First-principles data

Mo(110) + 3.6 F nm⁻² (terrace), etch step *MoF3 + *F → MoF4(g) (the Mo is an adatom, and takes F from the terrace), periodic surface cell, 1.12 nm² in area | r2SCAN+rVV10 (remark: a structure isn't fully relaxed) | interatomic Mo-F distance in the activated complex (bond made by the reaction): 2.54 Å | r‡(Mo-F), shorter of two cleaved bonds: 2.20 Å | r‡(Mo-F), longer of two cleaved bonds: 2.57 Å | lower bound on the barrier's imaginary frequency along the reaction coordinate at the transition state: 65 1/cm